DFT results

compound; space group; system; theory; remark; result
NiTeS; P3m1; 2D sheet, 2 layers; rVV10; -; cleavage energy E_cl 0.85 J/m^2
Sr-Ga compound SrGa₅; P6/mmm; (11-20)-oriented surface, 6.8 Å film; optB88-vdW; -; computed band gap 0.00 eV
Ti-Ta-Pt-Al compound TiTaPt₂Al₄; Pmm2; neutral Al vacancy (site 3 of 4), 32-atom cell; r²SCAN; -; "average outward breathing displacement of the defect's nearest neighbours -0.048 Å; maximum change in position of a host atom 0.143 Å"
VSiTe; P4/nmm; sheet, 3 layers; HSE06+D3(BJ); -; E_vac − E_F 4.52 eV
Hf-Zr-In compound Hf₂ZrIn₃; Cmmm; (010)-oriented surface, 19.7 Å film; GGA-PBEsol; -; computed band gap 0.00 eV
BaZnOS; P3m1; Cl replacing O, 1 in 9; r²SCAN; -; "lattice constant a 4.102 Å; cell length c 6.102 Å; d_avg (doped site to nearest atom) 2.373 Å; change in average atomic volume 3.683 %"
molybdenum cobalt nickel silicide Mo₂CoNi₂Si₄; P-3m1; (10-10)-oriented surface, 9.8 Å film; LDA; doubtful: it includes the strain energy of another functional's geometry; surface energy 1.87 J/m^2
B₃As₂Sb; I-4m2; Se replacing As, 1 in 10; GGA-PBEsol; doubtful; substitution energy E_sub 1.58 eV